Formula & Space group & Functional & Lowest optical phonon at the zone centre (negative if imaginary) [cm⁻¹] \\
\hline
Hf6GaSb2 & P-62m & MACE-MPA-0 (machine-learned potential) & 63.80 \\
CoRhTi4 & P4/mmm, #123 & PBEsol & 115.8 \\
InAl4PSb4 & I-4 & PET-OMAD-S (machine-learned potential) & 62.68 \\
ZnIr2V & P4/mmm, #123 & PBEsol & 88.30 \\